First-principles data

The (110) surface of RuCoCuAl (space group F-43m) (6.1 Å film) was studied in HSE06 hybrid DFT (remark: doubtful: it includes the strain energy of another functional's geometry), where its surface energy equals 1.68 J/m^2.